First-principles data

Calculations on the reaction Ta(N(CH3)2)2* → Ta(CH3NCH2)(N(CH3)2)* + H* on Si-terminated TaSi2(10-12) with rev-vdW-DF2 (remark: the barrier may be too low, as DFT didn't follow the whole path) yield a C-H bond length in the transition state (breaking bond) of 1.84 angstrom, a magnitude of the imaginary vibrational wavenumber at the saddle point, slab kept rigid of 800 1/cm, a net charge on the adsorbate at the saddle point (Bader partitioning) of 0.03 e and a zero-point energy correction to the forward activation energy of -0.15 eV.
Calculations on the CCHCHCHCH(C)O* fragmentation step giving CHCHCHC* + CCHO* on an Ru(10-11) slab with harmonic transition-state theory on optB88-vdW//rev-vdW-DF2 (remark: the same calculation in rev-vdW-DF2 missed its lab check on barriers) yield a lg(k_fwd/s⁻¹) at 200 °C of 9.2, a lg(k_fwd/s⁻¹) at 300 °C of 9.9, a lg(k_fwd/s⁻¹) at 400 °C of 10.5 and a log10 of the reverse rate coefficient in s⁻¹ per surface site at 300 °C, for unit coverages of the reacting species of 1.1.
With PBEsol on r2SCAN+rVV10 geometries, we obtain for a vacuum-separated Hf0.5Zr0.5O2 (111) slab containing 4 cation planes and constructed from the non-centrosymmetric orthorhombic structure (space group Pca2_1) (clean slab, c as the polar axis, Hf layers alternating with Zr layers) (remark: not checked against measurements; includes the effect of the field from its faces' net charge) a slab energy in excess of the bulk crystal divided by the total area of both surfaces of 1.322 J m⁻² and an energy with respect to the bulk monoclinic (P21/c) phase of 523.2 meV per cation.
With ωB97M-V//ωB97X-D3(BJ), we obtain for gaseous ScMe(OH) (name: hydroxo(methyl)scandium) (remark: not checked against measurements) an IP_ad of 5.98 eV.
With r2SCAN, we obtain for an In atom (neighbours O at 2.05, 2.09, 2.14, 2.15 and 2.28 Å; nearest metal Zn at 2.83 Å; 4.32 Å from the defect) at an O vacancy (charge +1; the missing O was bonded to 1 In, 1 Ga and 1 Zn; nearest metals In at 2.0 Å, Zn at 2.0 Å, Ga at 2.6 Å, Ga at 3.2 Å and In at 3.8 Å) in amorphous InGaZnO4 quenched at 3 K/ps (remark: not checked against measurements; a learned potential made the glass; it may ionize in a larger cell; this method's Ga and In couplings were 30 to 70% too small in two measured radicals; the isotropic part lacks core polarization; this form is never the stable one in HSE06) a ¹¹⁵In isotropic hyperfine coupling constant of 116 MHz, a ¹¹⁵In hyperfine coupling tensor principal component (smallest in magnitude) of 114 MHz, a middle eigenvalue of the In-115 hyperfine matrix (ordered by magnitude) of 114 MHz and a ¹¹⁵In HFCC (largest-magnitude principal component) of 120 MHz.
Calculations on an O atom (bonded to 1 Ga and 2 Zn at 1.88 to 1.96 Å) in amorphous InGaZnO_x (In/Ga/Zn molar ratio 1/3/6) (quenched, defect-free, sample ID 3) with HSE06 on r2SCAN geometries (remark: such values missed their lab check; a learned potential made the glass) yield a ¹⁷O quadrupolar coupling constant C_Q of 2.40 MHz.
With HSE06 on r2SCAN+rVV10 geometries, we obtain for the 180° domain wall on the (11-20) plane in wurtzite Al0.667Sc0.167Ga0.167N (armchair domain wall, single random-alloy snapshot (240 sites)) (remark: not checked against measurements) an EDW of 254 mJ/m² and an average domain wall migration barrier per unit area for a one-step advance of a flat wall of 252 mJ/m².
With PBEsol on HSE06 geometries, we obtain for O on C's site next to P on Si's site in 4H-SiC (P63mc) (4H polytype, charge +2, spin 1/2, on the hexagonal site of C and the quasi-cubic site of Si, about Cs symmetry, nucleus: C with 1 P at 1.78 Å and 3 Si at 1.91 to 1.93 Å, 1.78 Å from the atom with the most spin, mean of 3 alike) a ¹³C Fermi contact term a of 4.52 MHz, a ¹³C anisotropic hyperfine parameter b (A∥ = a + 2b) of 6.53 MHz and a spin-up minus spin-down electron count in the atom's Voronoi cell of 0.064 electrons.
With HSE06, we obtain for Ta on Mo's site in free-standing monolayer MoSSe (Janus 2H) a stable defect charge q (EF = midgap) of -1 e, a highest accessible stable charge state q of 0.00 e and a q_min (stable charge states) of -1 e.
With r2SCAN+rVV10//rev-vdW-DF2, we obtain for MoO(OH)Br2* + H* → MoOBr2* + H2O* on Mo(110) (remark: the same calculation in rev-vdW-DF2 missed its lab check; only an estimate, as no saddle converged; further bonds break past the saddle; the top lies below the separated reactants or products) a barrier height from the separately adsorbed reactants of 1.45 eV.
Calculations on Fe diffusing interstitially in monoclinic gallium sesquioxide (path: the lowest for long-range travel along one line, charge +3) with r2SCAN (remark: not checked against measurements) yield an E_mig of 0.67 eV.
Calculations on an O atom (bonded to 3 In; 2.93 Å from the defect) at interstitial H (charge -1; as a hydroxyl; nearest metals In at 2.6 Å, Zn at 2.6 Å, In at 2.7 Å, In at 2.8 Å and Zn at 2.9 Å) in amorphous In-Ga-Zn oxide (In:Ga:Zn = 10:1:1) with r2SCAN (remark: not checked against measurements; a learned potential made the glass; it may ionize in a larger cell; metals trap two of the electrons, and in HSE06 such forms are almost never as stable as charge +1; without the cell's charged background, about 0.2 eV higher per unit of positive charge; with the core hole its sign may differ) yield an initial-state contribution to the O 1s binding energy shift from the average over O atoms in the defect-free film of -0.38 eV and an initial-state O 1s core-level binding energy shift relative to the same atom in the defect-free structure of -0.22 eV.